DFT results

* In5Cu2Sr [C2/m], (001)-oriented surface, slab thickness = 8.1 Å: HSE12 calculated band gap 0.00 eV
* hexagonal HgO, Co_Hg defect, dopant: Co, 8.33%: optPBE-vdW (remark: doubtful: the moment doesn't fit the electron count, so bands are partly filled on this k-mesh) net spin moment of the cell 3.26 μB, largest spin moment on one atom 2.540 μB
* Sn3CuAu2 [Cmcm]: OFR2 (remark: doubtful: it includes the strain energy of another functional's geometry) formation energy -0.10 eV per atom
* SnInAu2 [Pmmn], (100)-oriented surface, slab thickness = 4.2 Å: HSEsol (remark: doubtful: it includes the strain energy of another functional's geometry) surface energy 0.77 J/m²
* MnCuCs2I5Cl [Fmm2]: r2SCAN density 4.523 g/cm³, mean distance to the nearest neighbour 2.821 Å, lattice constant a 11.27 Å, lattice constant b 11.88 Å, lattice constant c 11.56 Å, mean distance from Cl to its nearest neighbour 2.277 Å
* CoLaC [P2_1/c], (010)-oriented surface, slab thickness = 6.2 Å: HSE06 (remark: doubtful: it includes the strain energy of another functional's geometry) surface energy 1.23 J/m²
* La6ZrO12 [R-3], neutral La interstitial, 38-atom cell: r2SCAN density of states within about 0.4 eV of the Fermi level 0.736 states/eV per atom
* GaAgMgCa [F-43m], (110)-oriented surface, slab thickness = 4.9 Å: HSEsol work function 3.10 eV
* SnY2C [R-3m], v_C (q = 0) defect, 28-site supercell, all Δμ = 0 relative to the elemental phases: PBEsol formation energy 0.90 eV
* TaZn2N3 [Cmc2_1], (100)-oriented surface, slab thickness = 14.6 Å: HSE06 electron affinity 2.73 eV
* FeCo2Pt [P4/mmm], Zn substituting for Fe, 12.5% Zn: PBEsol lattice constant a 3.631 Å, lattice constant c 3.634 Å, mean distance from the doped site to its 12 nearest neighbours 2.600 Å, change in volume per atom 0.237 %
* AlLaBaS4 [P2_1/m]: r2SCAN lattice constant a 6.697 Å, lattice constant b 6.716 Å, lattice constant c 8.555 Å